HSE06 run on Cd5STe3Se (P1) finished: V/N = 31.8 Å³ per atom